HSE predicts that m-Nb12O29 has a calculated bandgap of 0.00 eV.
r²SCAN gives L10 GaMn a bulk modulus B of 100 GPa.
r²SCAN predicts that Al5Ir3La2 (space group Ibam, #72) has an atomic volume of 19.1 Å³ per atom.
r²SCAN predicts that Ruddlesden-Popper Mo2Sr3O7 (space group I4/mmm, #139) has a site magnetic moment (max.) of 0.82 Bohr magnetons, a saturation magnetization of 0.00 T, an abs(P(EF)) of 0.00 % and an energy by which FM order is favored over the best competing order of -135 meV per magnetic atom.
r²SCAN gives a (112) slab of Al11ZnTi4 (space group P4mm, #99) a surface energy γ of 1.72 J m-2.
r2SCAN+rVV10 gives GdO4N (space group Aem2, #39) a G-modulus of 33 GPa and a Young's modulus (Y) of 81 GPa.
HSE gives Ca4GeN4 (space group P2_1/c, #14) a calculated bandgap of 2.46 eV.
r²SCAN predicts that Sr as a dilute alloying solute in Al24Ti7Sr (space group P4/mmm, #123) has a dopant heat of solution ΔH_sol of 2.30 eV, a dopant solution energy at the solubility limit of 3.40 eV and a solute misfit volume ΔV of 22.8 Å³.
the study of a defect (r2SCAN+rVV10, against HSE06's band edges) gives a magnesium interstitial defect in rock-salt PbSe an E_form (mid-gap Fermi level, growth conditions favoring the defect) of 1.07 eV and a formation energy of the interstitial with the Fermi level at midgap, referenced to the pure element of -0.54 eV.
r2SCANh predicts that Zn8GeSi7Sb4As12 (space group P1, #1) has a calculated band gap with SOC of 1.34 eV, a density of 4.94 g/cm^3 and an E_compound − E_competing phases of 36 meV/atom.
r2SCAN+rVV10 gives ThNF (space group R-3m, #166) (remark: no self-trapped carrier was found) a self-trapping energy EST of a hole of 0.00 eV.
r2SCAN+rVV10 predicts that As2Te3O11 (space group P-1) has a density of 5.07 g/cm^3, an E_compound − E_competing phases of -13 meV/atom and a crystal binding energy relative to isolated atoms of 4.01 eV/atom.
r²SCAN gives a (110) slab of Pd6Sc5Y (space group P4/mmm, #123) a surface energy γ of 1.24 J m-2.
r2SCAN+rVV10 predicts that Ag5Se3 (space group P-1, #2) has a magnetization M of 0.00 Bohr magnetons per atom.
r2SCAN+rVV10 predicts that V2KTe3 (space group R-3m, #166) (remark: the magnetic order is undecided) has a magnetization M of 0.83 Bohr magnetons per atom.
r2SCAN+rVV10 predicts that AlCsSe2 (space group C2/c, #15) has a magnetization M of 0.00 Bohr magnetons per atom.
r2SCAN+rVV10 predicts that Ba3OSe2 (space group C2/c) has a G-modulus of 17 GPa and a Young's modulus (Y) of 44 GPa.
HSE gives Zn4CdTe5 (space group P3m1, #156) a calculated direct gap Eg^dir of 1.86 eV.
r²SCAN gives a (10-11) slab of V6ScGe6 (space group P6/mmm, #191) a WF of 4.46 eV.
r2SCAN+rVV10 predicts that In2Zr3Te6 (space group C2/m) has a formation enthalpy of -0.81 eV/atom.
r²SCAN predicts that a (110) slab of Bi4PtPd3 (space group Cm, #8) has a surface energy γ of 0.52 J m-2.
r2SCAN+rVV10 gives the (0001) surface of Mg2ZnAs2 (space group P3m1) a surface energy γ of 0.79 J m-2.
an optimally tuned hybrid with spin-orbit coupling gives CaGeSe2 (space group Pm) a calculated bandgap of 1.10 eV.
HSE gives Cd4HgS5 (space group R3m, #160) a calculated direct gap Eg^dir of 1.54 eV and a calculated band gap with SOC of 1.53 eV.
r2SCAN+rVV10 gives Zn3AgRh2 (space group P4/mmm, #123) a magnetization M of 0.00 Bohr magnetons per atom.
GGA-PBEsol gives Al2Hf5N3 (space group R-3m) (compare: mixture) a PBEsol equilibrium volume of 14.58 Å³ per atom and an energy of formation ΔEf (GGA-PBEsol) of -1.303 eV/atom.
r²SCAN predicts that ZrCu2Sr2S5 (space group C2/m, #12) has a static dielectric constant ε0 of 25.5.
r2SCAN+rVV10 gives the (100) surface of VBO4 (space group I-4) a surface energy γ of 0.38 J m-2.
r2SCAN+rVV10 predicts that GaZr3N4 (space group Pm-3m) has a formation enthalpy of -1.47 eV/atom.
evGW0 from r2SCAN predicts that ZnAg2SiSeS3 (space group Cm, #8) has an Eg^dir (evGW₀) of 2.48 eV.
r²SCAN predicts that Sn2Pr2O7 pyrochlore has a bulk modulus B of 178 GPa.
r²SCAN predicts that HgK2GeTe4 (space group I-42m, #121) has a calculated direct gap Eg^dir of 0.77 eV.